First-principles data

## permingeatite (Cu3SbSe4), (102) facet, Se termination above Cu3SbSe2
r2SCAN results
work function φ: 5.3 eV

## Ni5Pt [C2/m], (001) surface, ending in Ni2Pt over 3 Ni
r2SCAN results
work function φ: 5.0 eV

## AgCu2SbTe4 [I-42m], (101) surface, ending in Ag over Te
r2SCAN+rVV10 results
work function φ: 4.4 eV

## YMgIn [P-62m], (10-10) surface, ending in Mg over In
r2SCAN results
work function φ: 4.0 eV

## BaSr3Bi2O [I4mm], (107) surface, ending in Bi over Sr (out of SrO) and Sr
r2SCAN+rVV10 results
work function φ: 3.5 eV

## tetragonal YPd2GeSi [I4mm, #107], (001) facet, Y termination above Si
r2SCAN results
work function φ: 2.9 eV

## monoclinic NiCr2S4 [C2/m, #12], (100) facet, a half-occupied layer of Ni termination above S
r2SCAN results
work function φ: 5.8 eV

## monoclinic Zr7P4 [C2/m, #12], (001) facet, Zr termination above Zr and P
r2SCAN results
work function φ: 3.6 eV

## Heusler ScPd2Al, (100) facet, ScAl termination above 2 Pd
r2SCAN results
work function φ: 3.5 eV

## filled skutterudite LaRu4P12, (100) facet, 4 P termination above 4 Ru
r2SCAN results
work function φ: 4.9 eV

## cubic antiperovskite Ba3SnO, (111) facet, a half-occupied layer of O termination above Ba3Sn
r2SCAN+rVV10 results
work function φ: 2.5 eV

## Ir2ZnB2 [I4/mmm], (001) surface, ending in Ir over 2 B
r2SCAN results
work function φ: 4.5 eV

## Hf2Pd [I4/mmm], (101) surface, ending in Pd over Hf
r2SCAN results
work function φ: 4.2 eV

## Hf2CuAu [P4mm], (100) surface, ending in HfCu over HfAu
r2SCAN results
work function φ: 3.4 eV

## tetragonal La2YSi2 [P4/mbm, #127], (100) facet, a half-occupied layer of Y termination above Si
r2SCAN results
work function φ: 3.1 eV

## monoclinic PtTi4S8 [C2/m, #12], (001) facet, 2 S termination above 2 Ti
r2SCAN results
work function φ: 5.7 eV

## monoclinic Sr2LuIrO6 [P21/c, #14], (001) facet, 2 O termination above LuIr
r2SCAN results
work function φ: 4.0 eV

## monoclinic Sc5Se7 [C2/m, #12], (001) facet, Se termination above Sc
r2SCAN results
work function φ: 4.5 eV

## hexagonal RbAu5 [P6/mmm, #191], (11-21) facet, RbAu4 termination above Au
r2SCAN results
work function φ: 3.9 eV

## tetragonal MnFeAl4 [P4/mmm, #123], (100) facet, MnAl2 termination above FeAl2
r2SCAN results
work function φ: 3.8 eV

## tetragonal Y5Rh4Ir [P4/mmm, #123], (001) facet, a half-occupied layer of Rh termination above Y, Rh, Y and Ir
r2SCAN results
work function φ: 3.6 eV

## tetragonal EuPd2P2 [I4/mmm, #139], (001) facet, a half-occupied layer of P termination above 2 Pd
r2SCAN results
work function φ: 4.7 eV

## Sr8Mn2FeN8 [C2/m], (100) surface, ending in half a plane of Sr over SrN
r2SCAN results
work function φ: 2.5 eV

## rhombohedral La2Ni3Ru [R-3m, #166], (01-12) facet, a half-occupied layer of La termination above 2 Ni
r2SCAN results
work function φ: 3.0 eV